| formula | space group | case | observed | theory | remark | result |
|---|---|---|---|---|---|---|
| Ga₄SeS₃ | P3m1 | (0001) biaxial strain, ε = +0.5% | - | PBE+D3(BJ) | - | mean electron effective mass 0.18 m_e |
| ZnGeTe₂ | R3̄m | - | - | PBEsol | - | formation energy -0.1 eV/atom |
| Ga₃NPAs | P3m1 | (112̄0) biaxial strain, ε = +1.2% | - | PBEsol | - | lattice constant a 3.710 Å; lattice constant c 9.238 Å; density 5.015 g/cm³; mean distance to the nearest neighbour 2.185 Å; shortest distance from Ga to its first shell of neighbours 1.962 Å; longest distance from Ga to its first shell of neighbours 2.480 Å |
| beta-quartz silicon dioxide | - | -3.6% axial strain in the [11̄00] direction | unstrained SiO2 (β-quartz, P6222): a = 5.01, c = 5.47 Å (high-temperature phase), density = 2.533 g/cm³ | PBEsol | - | lattice constant a 4.956 Å; lattice constant c 5.668 Å; density 2.433 g/cm³; mean distance to the nearest neighbour 1.613 Å; shortest distance from O to its first shell of neighbours 1.611 Å; longest distance from O to its first shell of neighbours 1.617 Å |
| In₂AlPAs₂ | Imm2 | shear strain of +3% between the [010] and [001] directions | - | r2SCAN | - | hole mass (harmonic mean over directions) 0.175 m_e; energy relative to the unstrained cell 3.364 meV/atom; shear stress 1.408 GPa |
| Mg2CdZnO4 | Pm | - | - | revPBE+D3(BJ) | - | hole mass (harmonic mean over directions) 0.893 m_e |
| SnGeSe₂ | - | ultrathin sheet, uniaxial strain of +3.2% in the sheet plane, transverse to the shortest primitive vector, no Poisson relaxation | - | CHGNet 0.3.0 (machine-learned potential) | without LO-TO splitting | highest zone-center phonon frequency 178 cm-1 |
| ZrPb | Pnma | - | - | PET-MAD-S 1.6 (machine-learned potential) | - | formation energy -0.2 eV/atom |